Calculated properties

Compound, Symmetry, System, Functional, Remark, Initial-state Sr 3d binding-energy shift from the perfect crystal (mean over 4 atoms 3.0 Å from the defect's centre) [eV], Initial-state Ti 2p binding-energy shift from the perfect crystal (one atom 3.2 Å from the defect's centre) [eV], Initial-state Sr 3d binding-energy shift from the perfect crystal (one atom 3.9 Å from the defect's centre) [eV]
tetragonal SrTiO3, I4/mcm, "Al on Ti's site next to a vacancy of O, charge +1, on the O site with 2 Ti at 1.96 Å and 4 Sr at 2.76 Å", r²SCAN, "such values missed their lab check, which had only other elements", -0.16, -0.44, 0.06